DFT results

Within the study of doping limits (r2SCAN, against HSE06's band edges), CuGeSiP3 in Cm is found to have a n-type doping limit below the conduction-band bottom of -0.26 eV, a p-type doping limit above the valence-band top of -1.05 eV and a lower doping limit of -1.05 eV.